Simulation summary

| Crystal | System | Theory | Remark | log10(uptake rate on H-terminated Si / uptake rate on SiO₂) at 400 °C (lower bound) | log10(uptake rate on H-terminated Si / uptake rate on SiO₂) at 500 °C (lower bound) | log10(uptake rate on H-terminated Si / uptake rate on SiO₂) at 600 °C (lower bound) | Upper bound on log10 of the ratio of the uptake rate on H-terminated Si to that on SiO₂ at 400 °C | Upper bound on log10 of the ratio of the uptake rate on H-terminated Si to that on SiO₂ at 500 °C | Upper bound on log10 of the ratio of the uptake rate on H-terminated Si to that on SiO₂ at 600 °C |
|---|---|---|---|---|---|---|---|---|---|
| H-passivated Si(100)-2×1 surface (one H per dimer atom) relative to amorphous SiO₂ with 4.1 OH groups per nm² | initial uptake of BCl3 with no inhibitor, precursor at 10 Pa | transition-state theory on r2SCAN+rVV10 (no better than guessing on published processes) | this method missed its lab check on sticking probabilities; first steps on ideal surfaces, not a film's selectivity; one patch of a glass that a learned potential made; the limits are for a further step that takes 1 s or no time; the slab has a lower form; this approach missed its lab check on selectivity | -16.5 | -15.3 | -15.0 | -6.8 | -5.9 | -5.2 |